Calculated properties

formula & space group & functional & result \\
\hline
monoclinic Sc$_{2}$V$_{4}$Ge$_{3}$C$_{3}$ & No. 15 & r2SCAN & Sc 3d PDOS per atom integrated over occupied states 1.9; V 3d PDOS per atom integrated over occupied states 3.9; vanadium 3d band centre (filled states only, Fermi level at zero) -2.63 eV; Ge 4s PDOS per atom integrated over occupied states 1.4; germanium 4s band centre (filled states only, Fermi level at zero) -8.96 eV; Ge 4p PDOS per atom integrated over occupied states 2.9 \\
monoclinic Sr$_{2}$NiSi$_{2}$ & No. 12 & r2SCAN & modulus of rigidity 20.2 GPa; Young's modulus of elasticity 52.9 GPa; Poisson's ratio ν 0.31; theoretical density 4.13 g/cm^3; bulk modulus 44.6 GPa; universal elastic anisotropy index 2.6 \\
Cs2LiV3F12 & R-3 & r2SCAN+U & first-order pressure coefficient of the electronic gap -9.2 meV/GPa; theoretical volume deformation potential of the band gap a$_{V}$ 0.42 eV; theoretical direct band gap deformation potential ∂E$_{g}$,dir/∂ln V 0.26 eV; fractional change in magnetic moment per fractional change in volume 0.02; bulk modulus 45.3 GPa \\
monoclinic Ag$_{7}$Te$_{3}$Se & No. 8 & r2SCAN+rVV10 & average partial charge on silver by Bader partitioning 0.20 e; average partial charge on tellurium by Bader partitioning -0.27 e; average partial charge on selenium by Bader partitioning -0.60 e \\
rhombohedral Sr$_{2}$Mg$_{2}$Ni$_{15}$ & No. 166 & r2SCAN & orbital-resolved DOS at E$_{F}$ for Sr 4d (eV⁻¹ per Sr atom) 0.20; orbital-resolved DOS at E$_{F}$ for Ni 3d (eV⁻¹ per Ni atom) 1.05 \\
rhombohedral LaY$_{4}$ & No. 166 & r2SCAN & distance between nearest yttrium atoms 3.61 Å; distance between nearest lanthanum atoms 3.65 Å \\
tetragonal SrMoNiP$_{2}$ & No. 119 & r2SCAN & real part ε$_{1}$ of the complex permittivity for 633 nm light 4.1; imaginary relative permittivity (2nk) at 633 nm 14 \\
Y12Ru3In2 & I4/mmm & r2SCAN & N(E$_{F}$) 0.78 per eV per atom \\
cubic NaLi$_{3}$Mg$_{4}$F$_{12}$ & No. 204 & r2SCAN & electron band mass 0.61 m_0 \\
monoclinic FeRhF & No. 10 & r2SCAN & magnetic moment 0.00 μB/atom \\
rhombohedral Mn$_{4}$Ni$_{8}$Ga$_{3}$Ge & No. 166 & r2SCAN & average partial charge on manganese by Bader partitioning 0.67 e; average partial charge on nickel by Bader partitioning -0.40 e; average partial charge on gallium by Bader partitioning 0.21 e; average partial charge on germanium by Bader partitioning -0.10 e \\
triclinic C$_{6}$H$_{10}$Cu$_{4}$I$_{4}$N$_{8}$S$_{2}$ & No. 2 & r2SCAN+rVV10 & ratio of bulk to shear moduli (K/G) 2.03; P-wave velocity V$_{P}$ 2.87 km s⁻¹; transverse speed of sound 1.56 km s⁻¹; mean sound velocity v$_{m}$ 1.74 km s⁻¹; θ$_{D}$ 213 K; κ$_{L}$,min 0.56 W/(m·K) \\